DFT results

KNaH₂ [P4/mmm, tetragonal], [110]–[001] shear strain: +1.5%; PBE; computed band-gap energy: 2.49 eV
Ru₅Pt [P-6m2, hexagonal]; PBE; volume: 14.1 A^3/atom
rutile HfO2 [P42/mnm]; HSE06; computed band-gap energy: 5.64 eV [experimental value: HfO2 (monoclinic, P21/c): band gap 5.8 eV]
HfZr₃O₈ [Pmm2, orthorhombic], (100) biaxial strain, ε = -0.8%; PET-MAD-S 1.6+D3(BJ) (machine-learned potential); lowest zone-centre optic mode frequency (negative when imaginary): 70.70 cm-1
Pt₄Pd [C2/m, monoclinic]; PBEsol; shortest Pt nearest-neighbour distance: 2.738 Å; longest Pt bond length in the first coordination shell: 2.779 Å
10H-zinc sulfide [P6₃mc, hexagonal], (10-10) biaxial strain, ε = +0.8%; LDA; computed direct band gap: 1.857 eV [experimental value: unstrained ZnS (β, F-43m): band gap 3.54 eV (300 K)]
TiGe [F-43m, cubic]; MACE-MPA-0 (machine-learned potential) (remark: without LO-TO splitting); ω_max(Γ): 227 cm-1
WMo₃S₈ [Pmm2, orthorhombic], (001) biaxial strain, ε = +0.8%; GFN1-xTB (tight binding) (remark: doubtful: it relaxed to a cell whose proportions differ from the given one's by over 8%); volume: 17.8 A^3/atom
PtCoGeSi [Pm]; PBEsol; mean Co-site bond distance (CN = 10): 2.536 Å
BeY₃PS₄ [P-43m, cubic]; PBE; volume: 22.5 A^3/atom
B₄N₃As [Imm2, orthorhombic]; PBE+D3(BJ); DOS near EF (about ±0.2 eV): 0.057 states/eV per atom
In₂Ga₂PAs₂Sb [Pmm2, orthorhombic], under uniaxial strain of -0.8% in the [001] direction; revPBE+D3(BJ); total energy per atom referenced to zero strain: 0.283 meV/atom; uniaxial normal stress (compression negative): -0.435 GPa
TiSiC2 [P3m1], -1.5% biaxial strain in the (0001) plane; PET-OMat-S (machine-learned potential); volume: 11.6 A^3/atom
In₃SbSeTe₅ [Cm, monoclinic]; SCAN (remark: doubtful: it includes the strain energy of another functional's geometry); enthalpy of formation: -0.26 eV atom⁻¹
SnMoS₄ [Cm, monoclinic], (100) biaxial strain, ε = -1.5%; PBE+D3(BJ); DOS near EF (about ±0.2 eV): 0.353 states/eV per atom; total energy per atom referenced to zero strain: 4.617 meV/atom; mean in-plane normal stress in the tension-positive convention: -2.436 GPa
CaF2-type PtGa₂; PBE; DOS near EF (about ±0.2 eV): 0.415 states/eV per atom; average band velocity magnitude at EF: 9.872 10⁵ m/s; GH: 22.23 GPa; isotropic Young's modulus in the Voigt–Reuss–Hill (VRH) scheme: 62.56 GPa; second-order elastic constant C11: 133.7 GPa; second-order elastic constant C12: 101.2 GPa